DFT results

Q: What does r2SCAN give for a neutral missing silicon atom (v(Si)) in rhombohedral Ca₁₄Si₁₉ (calcium silicide) (space group R-3c, No. 167) (Wyckoff position 12c at (0, 0, 0.15), Si-rich limit)?
A: The formation energy before relaxation is 1.45 eV.

Task: estimate the r2SCAN result for a neutral missing yttrium atom (v(Y)) in orthorhombic YMoC₂ (yttrium molybdenum carbide) (space group Pnma, No. 62) (μ_Y at the Y-rich limit).
Answer: formation energy before relaxation 6.30 eV and change in total magnetic moment 0.0 Bohr magnetons

Task: estimate the r2SCAN result for a neutral missing sulfur atom (v(S)) in monoclinic LiMnSc₄S₈ (lithium manganese scandium sulfide) (space group Cm, No. 8) (lattice site 2a (0.63 0 0.88), μ_S at the S-rich limit).
Answer: formation energy before relaxation 3.60 eV and change in total magnetic moment 2 Bohr magnetons

Task: estimate the r2SCAN result for a neutral missing germanium atom (v(Ge)) in tetragonal Nb₅Ge₃ (niobium germanide) (space group I4/mcm, No. 140) (Ge-rich environment, lattice site 8h, frac. coords 0.37 0.87 0).
Answer: formation energy before relaxation 2.62 eV and change in total magnetic moment 0.0 Bohr magnetons

Q: What does r2SCAN give for a neutral missing sulfur atom (v(S)) in monoclinic Ho₅S₇ (holmium sulfide) (space group C2/m, No. 12) (4i, frac. coords. 0.04 0 0.79, μ_S at the S-rich limit)?
A: The formation energy before relaxation is 5.00 eV.

Q: What does r²SCAN+rVV10 give for a neutral Hg vacancy in HgSbAs (space group R3m) (Hg-rich)?
A: The formation energy before relaxation is 0.20 eV.

Task: estimate the r2SCAN result for a neutral missing cobalt atom (v(Co)) in orthorhombic TiCoAs (titanium cobalt arsenide) (space group Pnma, No. 62) (μ_Co at the Co-rich limit).
Answer: formation energy before relaxation 0.75 eV and change in total magnetic moment 0.0 Bohr magnetons

Task: estimate the r2SCAN result for a neutral missing copper atom (v(Cu)) in rhombohedral copper germanate (space group R-3, No. 148) (μ_Cu at the Cu-rich limit).
Answer: formation energy before relaxation 4.48 eV and change in total magnetic moment 1 Bohr magnetons

Task: estimate the r2SCAN result for a neutral missing zirconium atom (v(Zr)) in cubic intermetallic ZrNi₄Sn (space group F-43m, No. 216) (μ_Zr at the Zr-rich limit).
Answer: formation energy before relaxation 3.62 eV and change in total magnetic moment -4.4 Bohr magnetons

Q: What does r²SCAN+rVV10 give for a neutral missing manganese atom (v(Mn)) in rhombohedral manganese bismuth telluride (space group R-3m, No. 166) (μ_Mn at the Mn-rich limit)?
A: The formation energy before relaxation is 1.81 eV.

Q: What does r2SCAN give for a neutral missing phosphorus atom (v(P)) in tetragonal Zr₄NiP (zirconium nickel phosphide) (space group P4/mcc, No. 124) (μ_P at the P-rich limit)?
A: The formation energy before relaxation is 3.52 eV and the change in total magnetic moment is 0.0 Bohr magnetons.

Task: estimate the r2SCAN result for a neutral missing oxygen atom (v(O)) in tetragonal Ba₃TiO₅ (barium titanium oxide) (space group I4/mcm, No. 140) (Wyckoff position 4c at (0, 0, 0), O-rich limit).
Answer: formation energy before relaxation 6.41 eV and change in total magnetic moment 0.0 Bohr magnetons